Computed values

Compound & Symmetry & System & Functional & Remark & Result \\
\hline
β-Si3N4 & P63/m & carbon-for-silicon substitution complexed with a titanium-for-silicon substitution, net spin moment: 0 μB for charge -2, 1 μB for charge -3, metastable defect configuration for charge -2 & DFT-HSE06 & it has rearranged away from the named sites & mass-weighted displacement ΔQ between the charge states (-2/-3) 1.11 amu^½ Å; largest displacement of an atom between the charge states (-2/-3) 0.11 Å \\
α-quartz SiO2 & P3221 & C on Si's site next to a vacancy of O, net spin 1 μB at charge +1 and 0 μB at charge 0, in a metastable form at charge +1 & DFT-r2SCAN & one charge is never the lowest (negative U); one vibration describes it poorly; from an extrapolated curve; such values missed their lab check & Huang Rhys factor (charge +1, from the geometry of charge 0) 130 \\
zinc-blende InP & - & cadmium-for-indium substitution complexed with a cadmium-for-indium substitution, charge -1, spin 1/2, about C2v symmetry, nucleus: In with 4 P at 2.55 to 2.56 Å, 10.54 Å from the atom with the most spin, mean of 2 alike & r²SCAN on HSE06 geometries & probably depends on the cell's size; rough, as it's sensitive to the k-mesh; the isotropic part lacks core polarization; in a test radical the isotropic part was over 25% off the all-electron value & isotropic ¹¹⁵In hyperfine coupling a -17.2 MHz; axial ¹¹⁵In hyperfine coupling b (A∥ = a + 2b) 1.93 MHz \\
CdTe (F-43m) with Br on 3.12% of the Te sites (4.5×10²⁰ cm⁻³) & - & periodic array of neutral dopants, at the undoped r2SCAN+rVV10 lattice, no spin-orbit coupling & TASK on r²SCAN geometries & not checked against measurements; the Fermi level is uncertain; the sampled k-points may miss some valleys & Fermi level above the conduction band edge 0.856 eV \\
Zn migration along the fcc Ir Σ11 (113)[1-10] symmetric tilt GB & - & - & RPBE & the same calculation in r2SCAN missed its lab check & migration barrier of the pair of substitutional Zn and a vacancy on Ir sites (along [1-10]) 1.37 eV; migration barrier of the pair of substitutional Zn and a vacancy on Ir sites (along [33-2]) 2.33 eV \\
alpha-As2Te3 & C2/m & platinum in an interstitial position & r²SCAN+rVV10 & the spin is unsure; a lower state may be missing & unpaired electrons (charge +4) 0.0; unpaired electrons (charge +3) 1; unpaired electrons (charge +2) 0.0; unpaired electrons (charge 0) 0.0; local moment on the Pt atom (charge +3, in its PAW sphere) 0.17 μB \\
polar orthorhombic (space group No. 29) ZrO2 with Sc on 6.25% of cation sites, compensating V_O on 1.56% and uncompensated V_O on 3.12% of O sites & - & zero external stress, single Zr30Sc2O61 SQS cell, concerted ferroelectric switching via tetragonal geometry & DFT-PBEsol & not checked against measurements; probably an upper bound & switching barrier 31.4 meV per formula unit \\
H* on P-precovered, Al/Rh-terminated RhAl(110) (7.9 P/nm²) & - & simulation cell of 1.01 nm² in the surface plane & rev-vdW-DF2 & this method missed its lab check on clean surfaces; the surface itself rearranges; the layer rearranges into a lower form than its reference; the search may have missed a lower arrangement of the layer & formation energy (against H2(g)) 0.02 eV; change in adsorption energy from the clean surface (positive if weaker) 0.51 eV \\
the aqueous cleavage of the Si-Si bond of SiF3-SiH2PH2 (a cluster model of phosphorus-doped silicon) by HF & - & 3 further explicit waters, etchant at 1 mol/L, associative path & ωB97M-V/C-PCM//B3LYP-D4 & this method missed its lab check & Gibbs energy barrier at 25 °C (largest rise from the reactants or any minimum reached first) 124.9 kJ/mol; log10 of the Eyring rate per bond in s⁻¹ (25 °C, 1 mol/L of etchant) -9.1 \\
monoclinic HfO2 & P21/c & barium-for-hafnium substitution complexed with a carbon-for-oxygen substitution, charge +1, spin 1/2, on the O site with 3 Hf at a mean 2.08 Å, about C1 symmetry, nucleus: O with 4 Hf at 2.09 to 2.25 Å, 2.62 Å from the atom with the most spin & PBEsol on HSE06 geometries & this charge is never the stable one & isotropic ¹⁷O hyperfine coupling a -10.7 MHz; axial ¹⁷O hyperfine coupling b (A∥ = a + 2b) -3.17 MHz; quadrupole coupling eQVzz/h of ¹⁷O -1.05 MHz; net spin on the atom (in its Voronoi cell) 0.024 electrons \\
2H-WSe2 & P63/mmc & Ti on W's site, net spin 1 μB at charge -1 and 0 μB at charge -2 & DFT-HSE06 & an unsure charge correction; such values missed their lab check & relaxation energy (charge -1, from the geometry of charge -2) 0.03 eV; Huang Rhys factor (charge -1, from the geometry of charge -2) 1.7; effective phonon energy (charge -1, along the -1/-2 configuration coordinate) 16 meV; relaxation energy (charge -2, from the geometry of charge -1) 0.05 eV; Huang Rhys factor (charge -2, from the geometry of charge -1) 2.7; effective phonon energy (charge -2, along the -1/-2 configuration coordinate) 18 meV \\
LaF3(0001) slab & - & ligand transfer F* + AlCl(CH3)2 → CH3* + AlFCl(CH3), which hands CH3 to a top La atom (originally bonded to 9 F; already with 1 CH3 in place of as many F), lateral cell area of 1.33 nm² & HSE06-D3(BJ)//r²SCAN+rVV10 & r2SCAN+rVV10 missed its lab check on barriers; a higher saddle may lie on the way; a lower path may exist & activation barrier (from the adsorbed state) 2.14 eV; transition-state energy (relative to the separated reactants) 0.20 eV; reverse barrier (from the adsorbed products) 0.61 eV \\
wurtzite BeO & - & antimony diffusing interstitially, path: the lowest for long-range travel within one plane, charge -1 & DFT-r2SCAN & a rival form or path lies close; not checked against measurements & migration barrier at a hydrostatic volume change of -1.5% 1.305 eV; migration barrier at a hydrostatic volume change of +1.5% 1.232 eV; migration barrier at -2% biaxial strain in the (001) plane 0.837 eV; migration barrier at +2% biaxial strain in the (001) plane 1.510 eV; migration barrier at -1% strain under uniaxial stress along [100] in the most favourable orientation 1.276 eV; migration barrier at +1% strain under uniaxial stress along [100] in the most favourable orientation 1.328 eV \\
otherwise hydrogen-terminated Si(110) surface & - & reaction AlCl3(g) → AlCl2* + Cl* (dissociative adsorption) at two bonded surface atoms (bare Si and bare Si), 1.25 nm² slab cell & HSE06-D3(BJ)//r²SCAN+rVV10 & r2SCAN+rVV10 missed its lab check on barriers; a higher saddle may lie on the way; the saddle covers only a later part of the step; the saddle covers only part of the step & reverse barrier 0.03 eV \\
thermal ALD of W on W(110) from WOCl4, then B2H6 & - & doses: 10 Pa for 2 s then 100 Pa for 10 s, with 5 s purges & a mean-field microkinetic model on r²SCAN+rVV10//rev-vdW-DF2 (worse than guessing on published processes) & this model missed its lab check; no growth of W, with solid B2O3 favoured; that may be false, as this functional puts deposition too far uphill; the outcome rests on a by-product's vapour pressure, which is very unsure & net W growth per cycle (100 °C) 0.00 atoms/nm² \\
amorphous oxide of In and Zn in the atomic ratio 1:2 & - & In atom (with a share of the trapped electrons; neighbours O at 2.08, 2.08, 2.32 and 2.36 Å; nearest metal In at 2.91 Å; 3.43 Å from the defect) at interstitial H (charge -1; as a hydroxyl; nearest metals Zn at 2.5 Å, Zn at 2.6 Å, Zn at 2.7 Å, Zn at 2.8 Å and Zn at 2.9 Å) & LAK ΔSCF on r²SCAN geometries & not checked against measurements; a learned potential made the glass; it may ionize in a larger cell; metals trap two of the electrons, and in HSE06 such forms are almost never as stable as charge +1; includes a lasting rearrangement of the glass; without the cell's charged background, about 0.2 eV higher per unit of positive charge & core-level In 3d binding-energy shift (relative to its element's mean in the defect-free film) -0.46 eV \\